{"compound": "Hf2CN", "space_group": "P4/nmm, tetragonal", "system": "(110) surface, 6.8 Å thick film", "method": "r2SCAN", "nearest-neighbor distance averaged over all atoms [Å]": 2.214, "z_max − z_min of the slab's atomic positions [Å]": 4.744, "shortest interatomic distance [Å]": 2.153}
{"compound": "BaAg2Te2 (barium silver telluride)", "space_group": "Pnma, orthorhombic", "system": "(010) surface, 9.2 Å thick film", "method": "PBEsol", "nearest-neighbor distance averaged over all atoms [Å]": 2.858, "z_max − z_min of the slab's atomic positions [Å]": 8.001, "shortest interatomic distance [Å]": 2.703}
{"compound": "BaAg2GeS4", "space_group": "I222, orthorhombic", "system": "(001) surface, 11.9 Å thick film", "method": "HSE06", "nearest-neighbor distance averaged over all atoms [Å]": 2.428, "z_max − z_min of the slab's atomic positions [Å]": 10.79, "shortest interatomic distance [Å]": 2.217}
{"compound": "BeZnGe2As4", "space_group": "I-42m", "system": "(100) surface, 5.5 Å film", "method": "r2SCAN", "nearest-neighbor distance averaged over all atoms [Å]": 2.339, "z_max − z_min of the slab's atomic positions [Å]": 4.316, "shortest interatomic distance [Å]": 2.245}
{"compound": "Sr2CaAg3 intermetallic", "space_group": "P-3m1, trigonal", "system": "(10-10) surface, 4.6 Å thick film", "method": "r2SCAN", "nearest-neighbor distance averaged over all atoms [Å]": 3.062, "z_max − z_min of the slab's atomic positions [Å]": 3.749, "shortest interatomic distance [Å]": 2.907}
{"compound": "Mg2ScSn3 intermetallic", "system": "(100)-cut slab, ~9 Å slab cut parallel to {110} of the tetragonal parent structure, with Cd occupying the outermost Mg sites", "method": "PBEsol", "nearest-neighbor distance averaged over all atoms [Å]": 3.077, "separation of the outermost nuclei along the surface normal [Å]": 7.101, "distance from a substituted site to the nearest host atom in the film [Å]": 3.123}
{"compound": "Mg5Au3 intermetallic", "space_group": "I4/mcm, tetragonal", "system": "(101) surface, 11.9 Å thick film", "method": "r2SCAN", "nearest-neighbor distance averaged over all atoms [Å]": 2.722, "z_max − z_min of the slab's atomic positions [Å]": 11.08, "shortest interatomic distance [Å]": 2.611}
{"compound": "Nb6VPd intermetallic", "space_group": "I4/mmm, tetragonal", "system": "(100) surface, 6.9 Å thick film", "method": "r2SCAN", "nearest-neighbor distance averaged over all atoms [Å]": 2.717, "z_max − z_min of the slab's atomic positions [Å]": 4.603, "shortest interatomic distance [Å]": 2.677}
{"compound": "ordered Mg0.5Cd0.25Hg0.25Te", "space_group": "P3m1, trigonal", "system": "(11-20) surface, 9.2 Å thick film", "method": "HSE06", "nearest-neighbor distance averaged over all atoms [Å]": 2.758, "z_max − z_min of the slab's atomic positions [Å]": 7.398, "shortest interatomic distance [Å]": 2.714}
{"compound": "InSn2", "system": "(001) film, about 7 Å thick, with Sb for the outermost Sn", "method": "PBEsol", "nearest-neighbor distance averaged over all atoms [Å]": 3.270, "separation of the outermost nuclei along the surface normal [Å]": 4.654, "distance from a substituted site to the nearest host atom in the film [Å]": 3.280}
{"compound": "YAuSi (yttrium gold silicide)", "space_group": "P-6m2, hexagonal", "system": "(11-20) surface, 6.4 Å thick film", "method": "r2SCAN", "nearest-neighbor distance averaged over all atoms [Å]": 2.640, "z_max − z_min of the slab's atomic positions [Å]": 4.651, "shortest interatomic distance [Å]": 2.450}
{"compound": "LaCrF6 (lanthanum chromium fluoride)", "space_group": "Fm-3m, cubic", "system": "(001) surface, 12.6 Å thick film", "method": "HSE06", "nearest-neighbor distance averaged over all atoms [Å]": 1.950, "z_max − z_min of the slab's atomic positions [Å]": 12.17, "shortest interatomic distance [Å]": 1.788}